| Compound | Case | Functional | Result |
|---|---|---|---|
| HfZr2TaS8 | substitutional Lu impurity at the Zr site (Lu_Zr) (site 1 of 2) in a sheet, substituted fraction x = 1/4 | r2SCAN meta-GGA | DOS within ~0.4 eV of E_F 0.197 states/eV per atom |
| hexagonal alpha-aluminum sulfide | neutral O in an interstitial position (O_i), Al-rich environment, 30 atoms per supercell | SevenNet-0+D3(BJ) (machine-learned potential) | defect formation energy -1.1 eV |